Simulation summary

DFT (PBE) run on cubic Cs₂KMnF₆ in Fm3̄m finished: ΔEf = -2.71 eV atom⁻¹
HSEsol run on Sn2P2S6 in Pc finished: ΔEf = -0.40 eV atom⁻¹